Computed values

Sr2Ca2Bi2Cu3O10 (I4/mmm) by r2SCAN -> states at Fermi level with spin-orbit coupling 0.11 per eV per atom
hexagonal TiPdAs (P-62m) by r2SCAN -> largest spin moment within a sphere 0.79 μB